First-principles data

Within SevenNet-0+D3(BJ) (machine-learned potential), ordered BiGa0.5Al0.5O3 (P-6m2) is found to have a frequency of the lowest Γ-point optical mode (negative values denote imaginary frequencies) of 57.59 cm⁻¹.

Within DFT-HSE06, a 2D form of GeSe is found to have an E_vac − E_VBM of 4.40 eV.

WO3 (Pm-3m) was studied in GW (G0W0 from PBE), where its calculated bandgap equals 0.91 eV. Experiment gives WO3 (phase not stated) a band gap of 2.8 eV (indirect, approximate).

Within SevenNet-0 (machine-learned potential), ZnSnO3 (R32) is found to have a frequency of the lowest Γ-point optical mode (negative values denote imaginary frequencies) of 80.47 cm⁻¹.

BaSrRuTiO6 (I-4m2) was studied in DFT-PBEsol, where its net magnetization equals 0.20 μB per atom.

BaHgF4 (R-3m) was studied in GLLB-SC, where its calculated Eg^dir equals 5.143 eV.

Within DFT-PBE, CuGaBiI (P6_3mc) is found to have a density of states within about 0.2 eV of the Fermi energy of 0.527 states/eV per atom.

Within MACE-MPA-0 (machine-learned potential), Cd5HgTe6 (P-3m1) is found to have a mean atomic volume of 29.1 Å³ per atom.

Within DFT (LDA), Li2SrSiO4 (P3_121) is found to have a calculated Eg^dir of 4.881 eV.

Within AM05, Co3Fe (Pm-3m) is found to have a density of states within about 0.2 eV of the Fermi energy of 1.294 states/eV per atom, a mean Fermi velocity ⟨vF⟩ of 2.612 10⁵ m/s, a spin polarisation near the Fermi level of -37.66 % and a max. atomic spin moment ms of 2.440 Bohr magnetons.

Within DFT (LDA), Pb2ScTaO6 (P4/mmm) (remark: doubtful) is found to have a hole effective mass mh* harmonically averaged over directions of 0.456 m_e.

Within DFT-PBEsol, InGa2N3 (I-4m2) (+2% uniaxial strain along [001]) is found to have a mean atomic volume of 12.7 Å³ per atom.

Within PBE+rVV10L, hexagonal close-packed Al is found to have a frequency of the lowest Γ-point optical mode (negative values denote imaginary frequencies) of 132.7 cm⁻¹.

TlNaO (P4/nmm) was studied in MACE-MPA-0 (machine-learned potential) (remark: doubtful), where its mean atomic volume equals 21.6 Å³ per atom.

Within DFT-PBEsol, HfZr4O10 (R-3m) (at 15 GPa) is found to have a hole effective mass mh* harmonically averaged over directions of 0.704 m_e.

Within DFT (LDA), ordered Ga0.75Al0.25P0.75Sb0.25 (Pmm2) (on the lattice of Ga3AlAs3Sb) is found to have an average nearest-neighbor distance ⟨dNN⟩ of 2.456 angstrom and an avg. NN distance at the P site (4 neighbors) of 2.434 angstrom.

LuYAl2O6 (P4/mmm) was studied in revPBE (remark: doubtful: it includes the strain energy of another functional's geometry), where its formation energy from the elements equals -3.11 eV per atom.

In3Cu5O4 (Cm) (at 7.5 GPa) was studied in DFT-r2SCAN, where its mean atomic volume equals 14.5 Å³ per atom.

cubic perovskite SrFeO3 (Pm-3m) (no spin) was studied in PW91 (remark: doubtful: it includes the strain energy of another functional's geometry), where its ΔE relative to the FM-initialized calculation equals 1025 meV per Fe atom.

PdPt2 (P-3m1) was studied in DFT (LDA), where its calculated bandgap equals 0.00 eV.

Within DFT-PBEsol, B1 SrSe (+1.2% uniaxial strain along [001]) is found to have a frequency of the lowest Γ-point optical mode (negative values denote imaginary frequencies) of 124.1 cm⁻¹, an average electronic part of the relative permittivity of 5.380, a directionally averaged long-wavelength refractive index of 2.319 and a ne − no of -0.006. As measured, unstrained SrSe (Fm-3m) has a refractive index of 2.22 (at 589 nm). As measured, unstrained SrSe (rock-salt, Fm-3m) has an electronic permittivity of 4.9.

Li3Ni2VO6 (C2/m) was studied in DFT-r2SCAN, where its net magnetization equals 0.33 μB per atom.

Mn2P2O7 (P2_1/c) was studied in RPBE (remark: not the ground state), where its net magnetization equals 0.91 μB per atom.

CsMgBiH6 (P3m1) was studied in r2SCAN+D3(BJ), where its formation energy from the elements equals 0.07 eV per atom.